Simulation summary

[DFT-PBEsol] Sr2TiPbO6 (P4/mmm), at 6 GPa: calculated min. direct gap = 1.194 eV